Ti4Nb3 (space group I4/mmm), (110) surface, 9.2-Å-thick slab
functional: r2SCAN+D3(BJ)
work function: 4.60 eV